rev-vdW-DF2//r²SCAN+rVV10 predicts that HfCp(NMe2)3 adsorbed on amorphous SiO2 with 2.1 OSiMe3 and 2.1 OH per nm² (molecular adsorbate, areal density 0.69 nm⁻²) (remark: not checked against measurements; one small patch, and a learned potential made the glass; the surface is metastable, as it has a lower form) has an adsorption energy, defined as E(adsorbate/surface) − E(surface) − E(free adsorbate) of -0.73 eV.
optB88-vdW//rev-vdW-DF2 gives the HF adsorbate on the mixed molybdenum/nitrogen termination of beta-Mo2N(001) (remark: the same calculation in rev-vdW-DF2 missed its lab check) an energy of adsorption (negative = exothermic) of -0.50 eV.